Calculated properties

rigid-ion Morse (force field) run on Sc2Ca2O5 in P4/mmm (remark: doubtful: the cell is unstable against strain in DFT) finished: single-crystal elastic constant C44 = 23.98 GPa, Poisson's ratio (Hill) = 0.329, longitudinal wave speed cL in a polycrystal = 7.838 km/s, polycrystalline shear wave velocity = 3.955 km/s, θD from the mean sound velocity = 549.5 K
rigid-ion Morse (force field) run on ZrCaO3 in R3c finished: single-crystal elastic constant C44 = 111.9 GPa, Poisson's ratio (Hill) = 0.295, longitudinal wave speed cL in a polycrystal = 8.202 km/s, polycrystalline shear wave velocity = 4.424 km/s, θD from the mean sound velocity = 620.6 K
PET-OMAD-S (machine-learned potential) run on Ag2Zn2CaBa in P-3m1 finished: single-crystal elastic constant C44 = 13.61 GPa, Poisson's ratio (Hill) = 0.345, longitudinal wave speed cL in a polycrystal = 3.165 km/s, polycrystalline shear wave velocity = 1.541 km/s, θD from the mean sound velocity = 177.6 K
BEEF-vdW run on Bi2ZnCdRb2 in P-6m2 finished: single-crystal elastic constant C44 = 7.78 GPa, Poisson's ratio (Hill) = 0.236, longitudinal wave speed cL in a polycrystal = 2.503 km/s, polycrystalline shear wave velocity = 1.472 km/s, θD from the mean sound velocity = 140.2 K
MACE-MPA-0+D3(BJ) (machine-learned potential) run on Ga2ZnGeO6 in P-3m1 finished: single-crystal elastic constant C44 = 30.97 GPa, Poisson's ratio (Hill) = 0.275
MACE-MPA-0 (machine-learned potential) run on SnNaAs in R3m finished: single-crystal elastic constant C44 = 10.21 GPa, Poisson's ratio (Hill) = 0.276, longitudinal wave speed cL in a polycrystal = 3.382 km/s, polycrystalline shear wave velocity = 1.880 km/s, θD from the mean sound velocity = 206.9 K
PBEsol run on MgK2GeS4 in I-42m finished: single-crystal elastic constant C44 = 11.38 GPa, highest Γ-point phonon frequency of the simulation cell = 391.8 cm⁻¹, Poisson's ratio (Hill) = 0.264, longitudinal wave speed cL in a polycrystal = 4.239 km/s, polycrystalline shear wave velocity = 2.401 km/s, θD from the mean sound velocity = 278.7 K
PET-OMat-S (machine-learned potential) run on ScRb2KCl6 in R-3 finished: single-crystal elastic constant C44 = 2.87 GPa, highest Γ-point phonon frequency of the simulation cell = 273.0 cm⁻¹, mixing enthalpy with respect to R-3 K3ScCl6 and R-3 Rb3ScCl6 = -7.928 meV atom⁻¹, Poisson's ratio (Hill) = 0.411, longitudinal wave speed cL in a polycrystal = 2.825 km/s, polycrystalline shear wave velocity = 1.098 km/s